Calculated properties

F diffusion along the coincidence interface of Ir(111) with Ta-terminated WC-type TaN(0001) (matched at 16:13 surface cells, rotated by 13.9°, TaN strained by 2.7% and 2.7%) was studied in RPBE (remark: the same calculation in r2SCAN missed its lab check; an idealized interface), where its E_m of interstitial F along [-101] equals 3.46 eV and its E_m of interstitial F along [1-21] equals 3.46 eV.